Calculated properties

According to DFT-r2SCAN, Ga4PAsBiSb (Pm) has an average distance from the Ga site to its first coordination shell of 2.550 Å.
According to DFT-PBEsol, tetragonal Na2ZnSiTe4 (I-4, tetragonal) has a formation energy per atom of -0.5 eV per atom.